Calculated properties

GGA-PBEsol predicts that zinc hafnium oxide (Zn2HfO4) [Pbam] has a volume of 11.6 Å³ per atom. r2SCAN+rVV10 predicts that TaSn4S5Se5 [Cm] has a volume of 24.4 Å³ per atom. MACE-MPA-0 (machine-learned potential) predicts that intermetallic Co2Ag3Al2 [P-1] has a volume of 14.7 Å³ per atom. MACE-MPA-0 (machine-learned potential) predicts that intermetallic MnNiAl2 [P4/mmm] has a volume of 12.6 Å³ per atom. r2SCAN+D3(BJ) gives hafnium tin sulfide (HfSn2S6) [P-31m] a volume of 23.1 Å³ per atom. SevenNet-0 (machine-learned potential) gives Ti3C2N [Immm] a volume of 10.0 Å³ per atom. GGA-PBEsol gives ordered La2Hf0.5Zr0.5RuAs2O2 [I-42m] a volume of 18.8 Å³ per atom. GGA-PBEsol gives AlGa3Bi4S8 [P-1] a volume of 22.1 Å³ per atom.